Calculated properties

Compound & Case & Method & Remark & Result \\
\hline
Ge(111):H (1 H per top Ge) & etch step (*Ge)SiH(OH)2 → *GeH + Si(OH)2(g) (Si(OH)2 leaving), in-plane cell area of 1.25 nm² & rev-vdW-DF2//r²SCAN+rVV10 & r2SCAN+rVV10 missed its lab check on barriers; the group first parts from its back bond & activation energy 1.93 eV; energy barrier for the reverse reaction, starting from an intermediate 0.71 eV \\
β-Si₃N₄(10-10) (NH₂: 4.5 nm⁻², NH: 4.5 nm⁻²) & etch step (*N)3Si(NH2) + HF(g) → (*N)2SiF(NH2) + *NH (HF breaking the Si-N back bond), in-plane cell area of 1.32 nm² & HSE06-D3(BJ)//r²SCAN+rVV10 with a CCSD(T) cluster correction & r2SCAN+rVV10 missed its lab check on barriers; a higher saddle may lie on the way & E(TS) − E(adsorbed reactants) 1.96 eV; relative TS energy (separated reactants = 0) 1.14 eV; reverse activation barrier 1.54 eV \\
hydroxylated α-Al₂O₃(0001), with 15.3 bridging OH per nm² & reaction O-H* + O-B(OH)2* → (O)2B(OH)* + H2O (condensation; following O-H* + BCl3 → O-BCl2* + HCl and then O-BCl2* + H2O → O-BCl(OH)* + HCl and then O-BCl(OH)* + H2O → O-B(OH)2* + HCl; the grafted B is bonded to one O of the surface), simulation cell of area 1.37 nm² & RPBE//r²SCAN+rVV10 & not checked against measurements & activation energy 1.70 eV; reverse barrier from the adsorbed products 0.31 eV \\
clean InAs(001) β2(2×4) & reaction PH2C(CH3)3(g) → PHC(CH3)3* + H* (dissociative adsorption; PHC(CH3)3 goes to the In atom and H to the As atom) at a threefold atom at the trench's edge and the dimer atom that it bears (bare In and bare As), surface supercell of 2.96 nm² & HSE06-D3(BJ)//r²SCAN+rVV10 & r2SCAN+rVV10 missed its lab check on barriers & surface reaction barrier from the adsorbed reactant, E_act 1.36 eV; saddle-point energy relative to the separated reactants -0.02 eV; barrier for the reverse reaction 0.89 eV \\
Si(110):F (1 F per top Si) & etch step (*Si)(*SiF)SiF2 + H2O(g) → (*Si)SiF2(OH) + *SiHF (H2O breaking the Si-Si chain bond; once the site has reacted with 1 F2), in-plane cell area of 1.25 nm² & HSE06-D3(BJ)//r²SCAN+rVV10 & r2SCAN+rVV10 missed its lab check on barriers & E(TS) − E(adsorbed reactants) 1.67 eV; relative TS energy (separated reactants = 0) 1.25 eV; reverse activation barrier 1.94 eV \\
hydroxylated (0001) surface of α-quartz SiO₂ with 9.7 geminal silanol groups nm⁻² & etch step (*O)2SiF2 + HF(g) + NH3(g) → (*O)SiF3 + *OH + NH3(g) (HF breaking the Si-O back bond, with NH3 as the proton's relay), cell area 1.44 nm² & ωB97M-V//r²SCAN+rVV10 & r2SCAN+rVV10 missed its lab check on barriers; a barrierless path may exist; a higher saddle may lie on the way; the saddle covers only a later part of the step & forward activation barrier starting from the adsorbed reactant 0.99 eV; transition-state energy vs. reactants at infinite separation -0.35 eV \\
hexagonal La₂O₃(0001) hydroxylated to 10.0 OH/nm² & reaction O-H* + AlMe3 → O-AlMe2* + CH4 (first ligand exchange), surface supercell of 1.20 nm² & r²SCAN+rVV10 & this method missed its lab check on barriers & surface reaction barrier from the adsorbed reactant, E_act 0.72 eV; saddle-point energy relative to the separated reactants -1.60 eV \\
bare TiN(100) & reaction SiH2Cl2 → SiH2Cl* + Cl* (dissociative adsorption), 1.16 nm² cell & r²SCAN+rVV10 & this method missed its lab check on barriers; its electronic state is in doubt & surface reaction barrier from the adsorbed reactant, E_act 0.36 eV; saddle-point energy relative to the separated reactants -1.44 eV; barrier for the reverse reaction 0.22 eV \\
hydrogenated a-Si containing 10 atomic percent hydrogen (represented by H₁₂Si₁₀₈) & reaction Si-Si + HBr → Si-Br + H-Si of one molecule with one Si-Si bond, typical homopolar bond of 2.29 Å, target Si with 1 H and 3 Si neighbours, departing Si with 4 Si neighbours making 103°, 113°, 123° with the bond & r²SCAN on r²SCAN+rVV10 geometries & barely checked against measurements; a learned potential made the glass; probably about 0.2 eV too low, to judge by coupled cluster on molecules; next to no barrier is left with zero-point energy; the attacked bond doesn't fully break & reaction barrier measured from the molecule's most stable state beside the bond 0.04 eV \\
adsorbate-free Si₀.₅Ge₀.₅(100)-p(2×2) (buckled dimers) & etch step (*Ge)(*GeF)(*Si)SiF → the surface without it + SiF2(g) (SiF2 leaving, with its neighbour's F; once the site has reacted with 1 F2), in-plane cell area of 1.22 nm² & rev-vdW-DF2//r²SCAN+rVV10 & r2SCAN+rVV10 missed its lab check on barriers; for the first to leave a perfect terrace; it's only for a move to another site; one random arrangement of the alloy; the saddle may be that of another motion & activation energy, Ea, relative to an intermediate 2.29 eV; energy barrier for the reverse reaction, starting from an intermediate 0.98 eV; effective barrier (largest energy rise from an earlier to a later state along the pathway, including desorption) 2.62 eV \\
fivefold-coordinated site on ScF₃(100) & ligand transfer F* + CCl4 → Cl* + CFCl3, which hands Cl to a top Sc atom (originally bonded to 5 F), cell area 1.62 nm² & HSE06-D3(BJ)//r²SCAN+rVV10 & r2SCAN+rVV10 missed its lab check on barriers; the saddle may be that of another motion & forward activation barrier starting from the adsorbed reactant 0.91 eV; transition-state energy vs. reactants at infinite separation 0.26 eV; reverse barrier from the adsorbed products 0.61 eV; overall activation energy with desorption included, taken as the largest climb from any state to a later one 0.91 eV \\
H-covered GaN(000-1) & reaction AlCH3(g) + H* → AlH(CH3)* (insertion in a surface bond) at a surface N atom, H on three top atoms in four, 1.05 nm² cell & r²SCAN+rVV10 & not checked against measurements & surface reaction barrier from the adsorbed reactant, E_act 0.89 eV; saddle-point energy relative to the separated reactants -0.89 eV; barrier for the reverse reaction 2.13 eV \\